Computed values

1. a-SiO₂ with a surface OH coverage of 4.1 per nm², Mo(CO)6 adsorbed on a full inhibitor layer of trimethoxy(phenyl)silane (bound by SiPh(OMe)3 + H* → SiC8H11O2* + CH4O; 2.1 per nm²), 1.45 nm² of surface per supercell: r2SCAN+rVV10 (remark: one patch of a glass that a learned potential made; the slab has a lower form) shortest C–H distance between the molecule and an inhibitor (C in the molecule, H in the inhibitor) 2.74 Å, elevation of the precursor's Mo above the highest non-hydrogen atom of the undisturbed layer 0.5 Å, net QTAIM (Bader) charge of the adsorbed species -0.02 e
2. solid Zr(C8H13O3)2(OiPr)2 (C8H13O3 has SMILES CC([O-])=CC(=O)OC(C)(C)C), crystalline molecular solid, C2/c, 2 formula units per primitive unit cell, crystallographic disorder removed in the model: rev-vdW-DF2 (remark: this method missed its lab check on differences between like compounds; this functional's sublimation energies depend on the pseudopotentials) ΔE_sub (static, no vibrations) 140.8 kJ mol⁻¹, ΔH_sub(298 K) estimated as ΔE_static − 2RT 135.8 kJ mol⁻¹, rigid-molecule static sublimation energy (in-crystal molecular geometry) 150.3 kJ mol⁻¹, molecular relaxation energy (gas-phase minimum minus isolated molecule at its crystal geometry) -9.5 kJ mol⁻¹
3. O-site N dopant in low-density a-InGaZnO₄ (5.53 g/cc), where the removed O had bonds to Ga (1.86 Å), Zn (1.94 Å) and In (2.32 and 2.40 Å): HISS (remark: a learned potential made the glass; not checked against measurements, and a related check on crystals missed; one site in one model) E_CBM - E(+1/−1) 1.50 eV, E(+1/−1) - E_VBM 2.00 eV
4. cyclo[C(CH₂)CCCCHCH](ads) on Ru(101̄5): r2SCAN+rVV10//rev-vdW-DF2 (remark: the same calculation in rev-vdW-DF2 missed its lab check) formation energy referenced to gas-phase CH₄ and H₂ 7.30 eV
5. slab model of the monoclinic HfO₂ (1̄11) surface (P21/c, free-standing, 5 cation layers), uncapped, lattice free to relax in plane, pre-relaxation areas: PBEsol on r2SCAN+rVV10 geometries (remark: not checked against measurements) E_surf (mean of both faces) 1.1 J/m2, excess energy over the monoclinic bulk crystal (space group P21/c) 311.5 meV per cation, vacuum-level difference ΔE_vac between the two sides (absolute value) 0.00 eV
6. wurtzite-type Al₀.₇₅Sc₀.₂₅N with gadolinium substituted on 4.17% of the cation sites, fully relaxed Al₃₄Sc₁₂Gd₂N₄₈ supercell, one special quasi-random structure: DFT (r2SCAN) (remark: the same calculation in r2SCAN+rVV10 missed its lab check) squared thickness-mode coupling factor k_t² 14.1 %
7. isolated ZnO(101̄0) slab of 6 cation planes built from the P6_3mc wurtzite phase, 2×1 in-plane cell, uptake of 2 NH₃ per face per 34 Å²: r2SCAN+rVV10 (remark: not checked against measurements; sensitive to the arrangement of H; the k-mesh can miss a band edge) ionisation energy I (mean of top and bottom faces) 4.58 eV, electron affinity averaged over both surfaces 3.02 eV, calculated bandgap energy (counting any surface states) 1.6 eV
8. Si(110) with a single fluorine atom chemisorbed on each first-layer silicon atom, etch step (*Si)(*SiF)SiF2 + HF(g) → (*Si)SiF3 + *SiHF (HF breaking the Si-Si chain bond; once the site has reacted with 1 F2), simulation box with 1.25 nm² in-plane area: r2SCAN+rVV10 (remark: not checked against measurements) pre-reaction adsorption energy (negative = favorable) -0.32 eV, product energy relative to the separated reactants -1.14 eV